Calculations on YNi4Ga2Al [R-3m] with HSE06 yield a DOS near EF (about ±0.2 eV) of 0.307 states/eV per atom.